Crystal; Space group; System; Functional; Mean density of states in a window of roughly ±0.4 eV centred on EF [states/eV per atom]
Co3NiSi8; Cmmm, #65; neutral vacant Co site (VCo) (site 1 of 2), 24 atoms per supercell; AM05; 0.263